Computed values

We ran optB86b-vdW on a two-dimensional structure of InS (#194) (1 layer) and found that its theoretical minimum direct band gap is 1.967 eV. As measured, bulk InS (β, orthorhombic) has a smallest direct gap of 2.58 eV.
We ran RPBE on the (11-20) facet of InN (3.5 Å film) and found that its theoretical minimum direct band gap is 1.299 eV. Measurements on bulk InN (wurtzite, P63mc) find a band gap of 0.7 eV (298 K, approximate).
When the (11-20) surface of KYS2 (R-3m) (4.0 Å film) is calculated with PBE, the theoretical minimum direct band gap is 3.038 eV.
When the (11-20) facet of Al2AsBi (#160) (8.6 Å film) is calculated with HSE06, the theoretical minimum direct band gap is 1.677 eV.
When the (11-20) facet of LaLi3CSe (#156) (6.1 Å film) is calculated with HSE06@PBE, the theoretical minimum direct band gap is 1.687 eV.
We ran PBEsol on ordered MoS0.5Se1.5 (#31) and found that its theoretical minimum direct band gap is 1.177 eV.
When the (11-20) facet of MoSi3C4 (#156) (6.2 Å film) is calculated with WC (remark: doubtful: the gap is so narrow that the bands may be crossed or inverted), the theoretical minimum direct band gap is 0.168 eV.
When the (0001) facet of beta-Si3N4 (#176) (4.4 Å film) is calculated with LDA, the theoretical minimum direct band gap is 1.352 eV. In the lab, bulk Si3N4 (c (cubic), Fd-3m) shows a band gap of 4.8 eV.
When the (010) surface of Al5InP3As3 (Cm) (6.0 Å film) is calculated with HSE06@PBE, the theoretical minimum direct band gap is 1.058 eV.
We ran LDA on the (100) facet of ordered Si0.5Ge0.5C (#115) (11.0 Å film, hydrogen-capped) and found that its theoretical minimum direct band gap is 1.917 eV.
When MgZnSe2 (P63mc) is calculated with HSE06, the theoretical minimum direct band gap is 2.640 eV.
We ran PBE on the (11-20) facet of AlGaNP (#160) (5.3 Å film) and found that its theoretical minimum direct band gap is 0.854 eV.